bismuth disulfide (BiS2) [C2/m], uniaxial strain ε = -1.6% along [100] by SCAN => hole conductivity effective mass (directional harmonic mean) 0.309 m0
Nb4ZrN5 [Immm], on the lattice of Hf4ZrN5 by DFT (PBE) => electronic density of states near the Fermi level (within about 0.2 eV) 0.419 states/eV per atom